Simulation summary

compound; symmetry; system; functional; r_min(F–W), charge state q = +2 [angstrom]; r_min(F–W), charge state q = +1 [angstrom]; r_min(F–W), charge state q = -1 [angstrom]
WO3; P21/c; interstitial F; DD-RSH-CAM; 2.00; 2.04; 1.91